Calculated properties

one-shot HSE06 on r²SCAN+rVV10 orbitals and geometries predicts that a t-HfO₂ (100) slab in vacuum (P42/nmc, 8 cation layers) (indexed on a 3.6 × 3.6 × 5.2 Å cell, with 1 NH3 taken up on each face per 37 Å² cell) (remark: not checked against measurements; it may have no barrier to the lower form; only metastable) has a specific surface energy (mean of both faces, relative to the crystal and free NH3 at 0 K) of 0.93 J m-2 and an E − E_ref (ref.: bulk monoclinic P21/c with isolated NH₃ at 0 K) of 421.9 meV per cation.
r²SCAN on r²SCAN+rVV10 geometries gives a substrate-free Hf₀.₅Zr₀.₅O₂ film 6 cation layers thick, cut parallel to the (010) plane of the monoclinic P21/c crystal (Hf and Zr in alternate planes, with 2 HF taken up on each face per 27 Å² cell) (remark: not checked against measurements) a specific surface energy (mean of both faces, relative to the crystal and free HF at 0 K) of -0.95 J m-2, an E − E_ref (ref.: bulk monoclinic P21/c with isolated HF at 0 K) of -262.1 meV per cation and a ΔE per adsorbed HF with respect to the clean film (negative when adsorption is favored) of -2.000 eV.
PBEsol on r²SCAN+rVV10 geometries gives a substrate-free ZrO₂ film 6 cation layers thick, cut parallel to the (010) plane of the monoclinic P21/c crystal (at +1.5% biaxial strain, bare) (remark: not checked against measurements) a specific surface energy (mean of both faces, relative to the equally strained crystal) of 1.41 J m-2, an energy relative to the unstrained bulk monoclinic (P21/c) phase of 417.9 meV per cation, an energy of the equally strained parent crystal relative to the unstrained bulk monoclinic (P21/c) phase of 12.8 meV per cation and a magnitude of the vacuum potential step across the slab of 0.00 eV.